Formula	Symmetry	System	Functional	Remark	Result
tetragonal SrYSi	P4/nmm	on the lattice of SrYGa	HISS+SOC	-	density of states within about 0.2 eV of the Fermi level 0.663 states/eV per atom
Sc3N2	R-3m	-	LDA (VWN)	-	density of states within about 0.2 eV of the Fermi level 0.618 states/eV per atom
tetragonal TiPd<sub>4</sub>	I4/m	-	mBEEF	-	density of states within about 0.2 eV of the Fermi level 0.976 states/eV per atom
TaCuGe	P4/nmm	-	DFT-PBEsol	-	density of states within about 0.2 eV of the Fermi level 0.208 states/eV per atom; shear modulus (Hill average) 76.56 GPa; Young's modulus (Hill average) 202.8 GPa; elastic constant C11 269.0 GPa; elastic constant C12 184.1 GPa; elastic constant C13 135.2 GPa
TiNbCr4	F-43m	-	hybrid DFT (HSE06)	-	density of states within about 0.2 eV of the Fermi level 0.400 states/eV per atom
inverse Heusler Mn<sub>2</sub>FeAl	F-43m	-	DFT (LDA)	doubtful	density of states within about 0.2 eV of the Fermi level 1.419 states/eV per atom; mean Fermi velocity 1.238 10⁵ m/s; spin polarisation near the Fermi level 62.44 %; largest spin moment on one atom 1.454 μB
LaPt4Zn2	I4/mmm	on the lattice of LaNi4Zn2	rMS-RPBEl	-	density of states within about 0.2 eV of the Fermi level 0.459 states/eV per atom
tetragonal V<sub>2</sub>Co	I4/mcm	-	vdW-DF-cx	-	density of states within about 0.2 eV of the Fermi level 1.117 states/eV per atom
monoclinic Ta<sub>2</sub>CrTiMn<sub>2</sub>	C2/m	on the lattice of Ta2CrMn2Co	r²SCAN+rVV10	-	density of states within about 0.2 eV of the Fermi level 0.849 states/eV per atom
orthorhombic NbMo<sub>4</sub>Si	Amm2	-	WC	-	density of states within about 0.2 eV of the Fermi level 0.830 states/eV per atom
tetragonal MnPtCu<sub>2</sub>	I4/mmm	-	MGGAC	-	density of states within about 0.2 eV of the Fermi level 0.331 states/eV per atom; mean Fermi velocity 7.359 10⁵ m/s; spin polarisation near the Fermi level -24.81 %; largest spin moment on one atom 4.080 μB
BaAl2AgSi	I4mm	-	r²SCAN+SOC	-	density of states within about 0.2 eV of the Fermi level 0.271 states/eV per atom
orthorhombic CaMg<sub>2</sub>PdPt	Cmcm	-	DFT (r2SCAN)	doubtful	density of states within about 0.2 eV of the Fermi level 0.301 states/eV per atom
trigonal Cd<sub>4</sub>Bi	P-3m1	on the lattice of In4Bi	optB86b-vdW	-	density of states within about 0.2 eV of the Fermi level 0.459 states/eV per atom
rhombohedral elemental bismuth	R-3m	+0.8% biaxial strain in the (11-20) plane	r²SCAN+D4	-	density of states within about 0.2 eV of the Fermi level 0.080 states/eV per atom
tetragonal Sc<sub>3</sub>Pd<sub>2</sub>Ni	P4/mmm	-1% uniaxial strain along [110]	DFT (LDA)	-	density of states within about 0.2 eV of the Fermi level 0.631 states/eV per atom; energy relative to the unstrained cell 0.619 meV/atom; uniaxial stress, positive in tension -1.253 GPa